Computed values

| Crystal | Space group | Case | Theory | Ionization potential [eV] |
|---|---|---|---|---|
| MgCd4Te5 | I-4m2 | (100) surface, ending in MgCd4Te5 over MgCd4Te5, from the bulk band edges | HSE06 | 5.85 |
| (1 0 0) orthorhombic Ca2Sn2S5 surface | Cmc2_1, no. 36 | Ca2Sn2S5-terminated, with Ca2Sn2S5 beneath, from the bulk band edges | r²SCAN+rVV10 | 5.39 |